First-principles data

Q: What does HSE give for the Zn_Al-Mg_Al associate in 2H-AlN (charge 0, spin 1, about Cs symmetry, nucleus: Al with 4 N at 1.88 to 1.93 Å, 4.94 Å from the atom with the most spin)?
A: The quadrupole coupling eQVzz/h of ²⁷Al is 6.35 MHz, the field-gradient asymmetry η is 0.03, the net spin on the atom (in its Voronoi cell) is 0.000 electrons, the net s spin on the atom (in its PAW sphere) is -0.002 electrons, the net p spin on the atom (in its PAW sphere) is -0.003 electrons and the net d spin on the atom (in its PAW sphere) is 0.004 electrons.

Q: What does HSE give for interstitial Ni in alpha-Al2O3 (R-3c) (charge +1, spin 1/2, about Ci symmetry, nucleus: Al with 6 O at 1.84 to 1.99 Å, 3.68 Å from the atom with the most spin, mean of 2 alike) (remark: the sign means little, as η is near 1)?
A: The quadrupole coupling eQVzz/h of ²⁷Al is 2.19 MHz and the field-gradient asymmetry η is 0.91.